Calculated properties

PBEsol + transition-state theory with r2SCAN vibrations gives titanium disilicide (TiSi2) in Cmcm (stoichiometric crystal) (remark: the same calculation in r2SCAN missed its lab check on diffusion in compounds; leaves out a mechanism that could be faster; a lower path may exist) an Arrhenius activation energy of the c-axis mass-transport diffusion coefficient of complete formula units (not a tracer coefficient) at 300 °C of 4.38 eV, a base-10 logarithm of the formula-unit diffusion coefficient for net, non-tracer transport parallel to c, in cm²/s, at 100 °C of -57.9, a base-10 logarithm of the formula-unit diffusion coefficient for net, non-tracer transport parallel to c, in cm²/s, at 300 °C of -37.3 and a base-10 logarithm of the formula-unit diffusion coefficient for net, non-tracer transport parallel to c, in cm²/s, at 400 °C of -31.5. TASK gives substitutional Zn on an Al site near the amorphous Al2O3/amorphous InGaZn4O7 interface (0.4 Å into the amorphous InGaZn4O7 from interface 1, at a site bonded to 5 O) (remark: one site in one model; one charge is only metastable; the glass itself may hold the carrier; the same calculation in HSE06 missed its lab check) a Fermi level above the amorphous InGaZn4O7 VBM at which charge states 0 and -1 have equal formation energy of -0.09 eV. r2SCAN-D4//ωB97X-D3(BJ) gives the gas-phase ligand exchange Ru(CH3)Cp(CO)2 + AlH3 → RuH(CH3)(CO)2 + AlH2Cp (remark: not checked against measurements) a ΔH_rxn at 298 K of 130.6 kJ mol⁻¹. ωB97X-D3(BJ) gives gaseous BFCl⁻ (singlet, anion of: chlorofluoroboron) a B–F distance of 1.346 Å, a B–Cl distance of 2.069 Å and a Cl-B-F bond angle of 102 degrees. HSE06 on r2SCAN geometries gives a Ga atom (bonded to 4 O; 3.12 Å from the defect) at interstitial H (charge -1; as H on metal; nearest metals Zn at 1.7 Å, Zn at 1.8 Å, Zn at 1.9 Å, Ga at 3.1 Å and Ga at 3.5 Å) in amorphous Ga-Zn-O with Ga:Zn = 2:1 (remark: such values missed their lab check; a learned potential made the glass; usually not the lowest form at this charge; includes a lasting rearrangement of the glass) a ⁷¹Ga quadrupole coupling C_Q (eQV_zz/h) of -20.7 MHz. LDA on r2SCAN geometries predicts that the (0001) I3 (T2) stacking fault in carborundum (SiC) in P63mc (remark: not checked against measurements) has a fault energy per unit area of -53.3 mJ/m². scalar-relativistic LDA predicts that an isolated pair of neutral Li and Mg atoms (lowest electronic state found, relative to the separate atoms) (remark: not checked against measurements) has a pair potential V(r) at r = 0.05 Å of 7509.6 eV, a pair potential V(r) at r = 0.07 Å of 4826.4 eV, a pair potential V(r) at r = 0.1 Å of 2906.9 eV, a pair potential V(r) at r = 0.125 Å of 2054.9 eV, a pair potential V(r) at r = 0.15 Å of 1515.1 eV and a pair potential V(r) at r = 0.2 Å of 899.8 eV. PBEsol ΔSCF on HSE06 geometries predicts that a Zr atom (bonded to 7 O at 2.09 to 2.32 Å; 3.8 Å from the defect's centre; 3.6 Å into the orthorhombic Hf0.5Zr0.5O2 from the interface) at interstitial H (charge +1; 2.2 Å into the orthorhombic Hf0.5Zr0.5O2 from the interface) in a stack of orthorhombic Hf0.5Zr0.5O2(100) film on an amorphous SiO2 substrate (remark: atoms' shifts narrowly missed their lab check; one small model of the interface; the alloy is an ordered stand-in) has a Zr 3d chemical shift relative to the same atom in the absence of the defect of 0.22 eV, a Zr 3d binding-energy shift excluding final-state screening, vs. the same atom with no defect of 0.25 eV and a contribution of final-state screening to the zirconium 3d XPS shift compared with the same atom without the defect of -0.03 eV. CCSD(T)//ωB97X-D3(BJ) gives the gas-phase protolysis RhF6 + N2H4 → Rh(NH2NH)F5 + HF (remark: the same calculation in ωB97M-V missed its lab check on transition metals' reaction enthalpies; a species has a lower, rearranged form; a species is a high-lying quartet, not what would really form) a ΔH_rxn at 298 K of -301.2 kJ mol⁻¹. PBEsol on rescaled r2SCAN geometries predicts that a freestanding 0.69-nm-thick (111)-oriented thin film of aluminium (Al) in Fm-3m (3 atomic layers, 300 K, current along [10-1]) (remark: not checked against measurements) has a ballistic conductance per unit width for a Fermi level shift of -0.2 eV of 10.4 G₀/nm, a ballistic conductance per unit width for a Fermi level shift of -0.1 eV of 10.1 G₀/nm, a ballistic conductance per unit width for a Fermi level shift of +0.1 eV of 11.4 G₀/nm and a ballistic conductance per unit width for a Fermi level shift of +0.2 eV of 11.6 G₀/nm. r2SCAN-D4//PBE0-D3(BJ) predicts that the gas-phase reaction Rh(C5Me5)(cod) + H2 → RhH(cod) + C5Me5H (cod: 1,5-cyclooctadiene) (remark: not checked against measurements) has an enthalpy of reaction at 298 K of 215.9 kJ mol⁻¹. r2SCAN gives an O atom (bonded to 3 In and 2 Zn; to 2 In and 2 Zn without the defect; 3.72 Å from the defect) at an O vacancy holding one H (charge -1; as H on metal; the missing O was bonded to 3 In and 1 Zn; nearest metals In at 1.7 Å, Zn at 2.0 Å, Zn at 2.2 Å, Zn at 2.7 Å and Zn at 3.0 Å) in amorphous In-Zn oxide (In:Zn = 1:3) (remark: not checked against measurements; a learned potential made the glass; it may ionize in a larger cell; metals trap two of the electrons, and in HSE06 such forms are almost never as stable as charge +1; without the cell's charged background, about 0.2 eV higher per unit of positive charge; with the core hole its sign may differ) an initial-state O 1s core-level binding energy shift relative to the O average in the defect-free film of -0.20 eV and an initial-state chemical shift of the O 1s XPS binding energy from the same atom's defect-free value of -0.08 eV.